formula; symmetry; case; theory; result
Ni3Si (trinickel silicide); No. 221; Au incorporated on the Si sublattice, Au doping level: 11.1%; r2SCAN meta-GGA; electronic density of states near the Fermi level (within about 0.4 eV) 0.843 states/eV per atom
Sc4AuSeS2; No. 10; neutral vacancy on the Se sublattice, calculated in a cell of 32 atoms; HSE06 hybrid DFT; electronic density of states near the Fermi level (within about 0.4 eV) 0.467 states/eV per atom
Fe-Co-Ni compound Fe7Co5Ni2; No. 123; Al incorporated on the Co sublattice (site 2 of 3), Al doping level: 10%; DFT (PBEsol); "electronic density of states near the Fermi level (within about 0.4 eV) 0.988 states/eV per atom; spin polarization near the Fermi level -64.35 %; M_tot per cell 54.35 μB; largest atomic spin magnetic moment 2.759 μB"
Co-Al compound CoAl5; No. 140; neutral vacancy on the Co sublattice, calculated in a cell of 24 atoms; AM05; electronic density of states near the Fermi level (within about 0.4 eV) 0.349 states/eV per atom